First-principles data

HSE06 ΔSCF on r²SCAN+rVV10 geometries run on hydroxylated monoclinic HfO₂ (1̄11) facet with 2.3 terminal OH and 2.3 μ-OH groups per nm², Se atom (bonded to 2 H, and to Hf of the surface) of intact adsorbed H2Se, coverage 0.76 per nm² (remark: not checked against measurements; at best metastable, as a reacted form is lower) finished: core-level Se 3d5/2 binding-energy shift (relative to Se bonded to 2 H in gaseous H2Se) = -0.85 eV